First-principles data

Ru3Sn7 (space group Im-3m), Cu substituting for Sn (7-fold site), 1 in 28
functional: r2SCAN
remark: doubtful
substitution energy: 1.83 eV